Computed values

Q: What does DFT-PBE give for Ag₃Rh (Pm3̄m, #221)?
A: The mean density of states in a window of roughly ±0.4 eV centred on EF is 0.729 states/eV per atom.

Q: What does DFT-PBE give for rock-salt tantalum monocarbide (Fm3̄m, #225) (remark: doubtful)?
A: The mean density of states in a window of roughly ±0.4 eV centred on EF is 0.319 states/eV per atom.